Computed values

PBEsol on HSE06 geometries run on zinc blende GaAs, gallium on the arsenic site paired with substitutional nitrogen on the arsenic site (Ga_As–N_As), +1 charge state, S = 1/2, symmetry close to C1 finished: total net spin on arsenic atoms = 0.45 electrons, total net spin on gallium atoms = 0.55 electrons, total net spin on nitrogen atoms = 0.00 electrons